gallium mononitride (GaN), missing gallium atom (v_Ga), charge 0, spin 3/2, about C3v symmetry, nucleus: Ga with 4 N at 1.94 to 1.96 Å, 4.93 Å from the atom with the most spin by DFT-HSE06 -> nuclear quadrupole coupling constant (NQCC) of gallium-69 4.14 MHz, EFG asymmetry parameter η 0.00, Voronoi spin population of the atom -0.001 electrons, p-projected spin magnetization within the atom's PAW sphere -0.001 electrons